{"formula": "4H-SiC", "sg": "P63mc", "case": "As on Si's site next to B on C's site, 4H polytype, charge +1, spin 1/2, on the quasi-cubic site of C and the quasi-cubic site of Si, about C1 symmetry, nucleus: Si with 4 C at 1.88 to 1.91 Å, 4.77 Å from the atom with the most spin", "xc": "r2SCAN on HSE06 geometries", "remark": "probably depends on the cell's size; rough, as it's sensitive to the k-mesh; the isotropic part lacks core polarization", "isotropic ²⁹Si hyperfine parameter A_iso [MHz]": 7.98, "axial component b of the ²⁹Si hyperfine tensor (A∥ = a + 2b) [MHz]": -3.02}